{"formula": "Ge(GeH3)3-GeH3 + H2O2 reaction in water (Ge–Ge bond oxidation, Ge cluster model)", "case": "single-step oxidation in 1 M etchant, 3 extra water molecules treated explicitly", "xc": "ωB97M-V/SMD//B3LYP-D4", "remark": "this method missed its lab check; ωB97M-V's barriers for Ge and SiGe are far above those from measured etch rates", "continuum solvation contribution to the Gibbs energy of activation at 25 °C [kJ/mol]": 39.5, "ΔZPE term of the free-energy barrier ΔG‡ at 25 °C [kJ/mol]": 0.7, "thermal enthalpy term in the activation free energy at 25 °C [kJ/mol]": -1.7}